DFT results

DFT (r2SCAN) predicts that the (100) surface of monoclinic Ba2YAlO5 (P21/c, monoclinic) (outermost layer O, subsurface Ba) has a specific surface energy of 1.28 J m⁻². DFT (r2SCAN) predicts that the (101) surface of tetragonal CaRu2As2 (I4/mmm, tetragonal) (outermost layer As, subsurface Ru) has a specific surface energy of 1.48 J m⁻². r2SCAN+rVV10 predicts that the (10-1) surface of monoclinic tantalum trisulfide (P21/m, monoclinic) (outermost layer S, subsurface 2 S) has a specific surface energy of 0.19 J m⁻². DFT (r2SCAN) predicts that the (001) surface of SrLa2Ta2N6 (I4/mmm) (ending in N over La) has a specific surface energy of 0.99 J m⁻². r2SCAN+rVV10 gives the (112) surface of tetragonal Sr5Sb3F (I4/mcm, tetragonal) (outermost layer half a layer of Sr2F2, subsurface Sr) a specific surface energy of 0.69 J m⁻². DFT (r2SCAN) predicts that the (011) surface of orthorhombic LaMg5Ir2 (Immm, orthorhombic) (outermost layer half a layer of La, subsurface Mg) has a specific surface energy of 1.26 J m⁻². DFT (r2SCAN) predicts that the (101) surface of BaRh2B2 (I4/mmm) (ending in half a plane of Ba over Rh) has a specific surface energy of 1.56 J m⁻². DFT (r2SCAN) predicts that the (010) surface of orthorhombic Ba4Ru3O10 (Cmce, orthorhombic) (outermost layer O, subsurface Ba and RuO) has a specific surface energy of 0.71 J m⁻². DFT (r2SCAN) predicts that the (111) surface of D03 FeCo3 (outermost layer half a layer of Fe, subsurface Co) has a specific surface energy of 2.74 J m⁻². DFT (r2SCAN) predicts that the (100) surface of rocksalt terbium nitride (outermost layer TbN, subsurface TbN) has a specific surface energy of 1.11 J m⁻². DFT (r2SCAN) predicts that the (10-11) surface of trigonal CaRu2O6 (P-31m, trigonal) (outermost layer half a layer of Ca, subsurface O) has a specific surface energy of 1.17 J m⁻². DFT (r2SCAN) predicts that the (011) surface of alpha-strontium cyanamide (Pnma, orthorhombic) (outermost layer N, subsurface SrC) has a specific surface energy of 0.44 J m⁻². r2SCAN+rVV10 gives the (001) surface of monoclinic C9H8MnO6 (P21, monoclinic) (outermost layer 2 H (out of C2H3), subsurface 2 C (out of C2H), CH, C, H (out of C2H), C2H (out of C2H3) and CHO) a specific surface energy of 0.16 J m⁻². r2SCAN+rVV10 gives the (010) surface of C8H7NdO9 (P-1) (ending in Nd over HO3) a specific surface energy of 0.86 J m⁻². DFT (r2SCAN) predicts that the (100) surface of CaFe2O4-type strontium yttrium oxide (outermost layer half a layer of Sr, subsurface O, O, Y2O, O, O, Y2O, O, O, 2 Sr and O) has a specific surface energy of 1.17 J m⁻². DFT (r2SCAN) gives the (001) surface of tetragonal NdOs2Si2 (I4/mmm, tetragonal) (outermost layer half a layer of Nd, subsurface Si) a specific surface energy of 1.58 J m⁻².